Simulation summary

Formula; Space group; System; Theory; Remark; Result; observed
Co-Pd-Bi compound CoPd3Bi4; Cmc2_1, #36; -; GGA-PBE; -; cell volume per atom 21 Å^3/atom; -
CdZnSnGeO6; R3; +5.4% shear strain between [0001] and [1-100]; HSE06@PBE; doubtful: differences from other cells or methods may come from unequal k-meshes, smearings or other settings; calculated electronic band gap 3.2 eV; -
CrZrCN; R3m; -; GGA-PBEsol; not the ground state; "density of states N(E) averaged over approximately E_F ± 0.2 eV 0.579 states/eV per atom; average Fermi velocity 3.005 10⁵ m/s; electron spin polarization in an energy window around E_F 50.72 %; largest on-site spin moment 2.154 μ_B"; -
Sc-Ni-In compound ScNi2In2; P4/nmm, #129; -; GGA-PBE; -; largest on-site spin moment 0.000 μ_B; -
Cs2AgSbI6; P4/mmm, #123; -; MACE-MPA-0 (machine-learned potential); -; heat of formation -1.0 eV per atom; -
Sr3In3Si2TaO14; P321, #150; -; r2SCAN meta-GGA; -; heat of formation -2.8 eV per atom; -
SiO2; I4/mmm, #139; -2% uniaxial strain along [100]; PET-OMAD-S (machine-learned potential); -; "elastic strain energy 0.064 meV/atom; uniaxial stress σ (positive in tension) -0.133 GPa"; -
alpha-GeSe; -; -1.5% uniaxial strain along [001]; rSCAN; doubtful; harmonic mean of the directional hole effective masses 0.372 m_0; -
K4ZnPAs; R3m; -; GGA-PBE; -; "G_VRH 7.92 GPa; Young's modulus (Voigt–Reuss–Hill average) 20.39 GPa; stiffness matrix element C11 29.17 GPa; stiffness matrix element C12 9.34 GPa; stiffness matrix element C13 6.75 GPa"; -
PbF2; Fm-3m; started as Aea2; r2SCAN meta-GGA; doubtful: it includes the strain energy of another functional's geometry; heat of formation -2.6 eV per atom; formation enthalpy = -675.99 kJ/mol, or -2.3354 eV/atom (beta, 298.15 K)
Cu2InGaO4 (copper indium gallium oxide); P-3m1, #164; -; WC; without LO-TO splitting; top zone-centre optical mode 729 cm^-1; -
Zr3VN4; Pm-3m; +1% biaxial strain in the (001) plane; RPBE; -; net magnetic moment μ 0.0 Bohr magnetons per atom; -
SnGe (tin germanide); F-43m, #216; +2.25% shear strain between [110] and [001]; MACE-MPA-0 (machine-learned potential); -; "elastic strain energy 1.105 meV/atom; τ_shear 0.549 GPa"; -
SrHF; F-43m; -; DFT-LDA; -; static k value 8; -
ZnO (zinc oxide); -; -2.4% biaxial strain in the (0001) plane, other dimensions held; Tersoff (force field); -; "elastic strain energy 14.63 meV/atom; half-trace of the in-plane stress tensor (compression negative) -8.699 GPa"; -
Ga3AlSb4 (gallium aluminum antimonide); P3m1, #156; +0.75% shear strain between [1-100] and [11-20]; PET-OMAD-S (machine-learned potential); -; "elastic strain energy 0.097 meV/atom; τ_shear 0.168 GPa"; -